Calculated properties

| Formula | Space group | Case | Method | Remark | Result |
|---|---|---|---|---|---|
| tetragonal AsHf4Ir | P4/mcc | (101) surface plane, 4.2 Å film | DFT-HSE06 | doubtful: it includes the strain energy of another functional's geometry | surface energy σ 1.79 J/m^2 |
| tetragonal Pd6SiZn | I4/mmm | - | PET-OMat-S (machine-learned potential) | - | volume 14.7 A^3/atom |
| triclinic Br3CsIn | P-1 | (010) surface plane, 15.0 Å film | DFT-PBEsol | - | ionization energy 5.79 eV |
| cubic AgCo4Se8 | F-43m | (001) surface plane, 10.0 Å film | r²SCAN+rVV10 | doubtful: it includes the strain energy of another functional's geometry | surface energy σ 0.55 J/m^2 |
| monoclinic IO2 | P21/c | - | HSE06+D3(BJ) | - | calculated widest DOS gap near the Fermi level EF 2.569 eV; calculated ε(lowest unoccupied) − ε(highest occupied) 2.569 eV |
| CaLa2Pt2 | P4/mbm | - | DFT-HSE06 | - | near-Fermi-level density of states (DOS, window half-width ≈ 0.4 eV) 0.640 states/eV per atom |
| orthorhombic Al3CoCuRh | Amm2 | - | DFT-r2SCAN | - | volume 12.5 A^3/atom |
| MgZn3Ga2 | Immm | Sn substituting for Mg, 1 in 6 | DFT-HSE06 | - | near-Fermi-level density of states (DOS, window half-width ≈ 0.4 eV) 0.264 states/eV per atom |
| tetragonal Ba2GaPd4Sb3 | P-4m2 | neutral vacant barium site (Va(Ba)), 30-atom cell | DFT-PBEsol | - | near-Fermi-level density of states (DOS, window half-width ≈ 0.4 eV) 0.541 states/eV per atom |
| SrGaBi | Pnma | (100) surface, 12.5 Å film | DFT-HSE06 | - | near-Fermi-level density of states (DOS, window half-width ≈ 0.2 eV) 0.231 states/eV per atom |
| tetragonal Cu4MoPt5 | P4/mmm | - | DFT (LDA) | - | near-Fermi-level density of states (DOS, window half-width ≈ 0.4 eV) 0.855 states/eV per atom |
| tetragonal Hf2NbO8Sc | I-4 | neutral scandium antisite on the hafnium site (Sc(Hf)) (8-fold site), 24-atom cell, from the pure elements | WC | doubtful: it includes the strain energy of another functional's geometry | formation enthalpy 2.66 eV |
| HfPdNiAl | P-6m2 | neutral Al-on-Pd antisite, 32-atom cell | DFT-r2SCAN | - | near-Fermi-level density of states (DOS, window half-width ≈ 0.4 eV) 0.450 states/eV per atom |
| monoclinic C2Ge2Si3Sn | C2 | neutral vacant tin site (Va(Sn)), 32-atom cell, from the pure elements | optB88-vdW | doubtful: it includes the strain energy of another functional's geometry | formation enthalpy 1.53 eV |
| orthorhombic lanthanum titanium trioxide | Pnma | hydrogen on the oxygen site (H(O)) (4-fold site), 1 in 24 | DFT-PBEsol | - | ΔE_sub 5.24 eV |
| GaSe | P-6m2 | Mg substituting for Se (site 2 of 2), 1 in 16 | PET-OMat-S (machine-learned potential) | doubtful: it includes the strain energy of another functional's geometry | ΔE_sub 2.54 eV |
| Mg2CdZn3Te6 | P1 | In substituting for Mg (site 2 of 2), 1 in 4 | r²SCAN+rVV10 | doubtful: it includes the strain energy of another functional's geometry | ΔE_sub 2.07 eV |
| rhombohedral LiS2Sn | R-3m | neutral vacant lithium site (Va(Li)), 28-atom cell | DFT-HSE06 | - | near-Fermi-level density of states (DOS, window half-width ≈ 0.4 eV) 0.304 states/eV per atom |
| orthorhombic Ca2MnSe3 | Cmcm | copper on the manganese site (Cu(Mn)), 1 in 6 | r²SCAN0 | - | calculated widest DOS gap near the Fermi level EF 2.478 eV; net spin magnetic moment per cell 24 Bohr magnetons; maximum site-projected spin moment 4.445 Bohr magnetons |
| rhombohedral Co2Ir3 | R-3m | - | DFT-PBEsol | - | K0 316 GPa |
| cubic GaRh3 | Pm-3m | (111) surface plane, 13.1 Å film | r²SCAN+SOC | doubtful: it includes the strain energy of another functional's geometry | surface energy σ 1.64 J/m^2 |
| tetragonal Al2LaO6Sr | P4/mmm | - | DFT-r2SCAN | - | calculated band gap 0.00 eV |
| monoclinic HgS3Te2Zn4 | Cm | - | DFT-HSE06 | - | calculated widest DOS gap near the Fermi level EF 1.682 eV; calculated ε(lowest unoccupied) − ε(highest occupied) 1.682 eV |
| cubic Au7Ca | Fm-3m | neutral gold interstitial (Au(i)), 32-atom cell, Ca-rich | MACE-MPA-0 (machine-learned potential) | - | formation enthalpy 1.66 eV |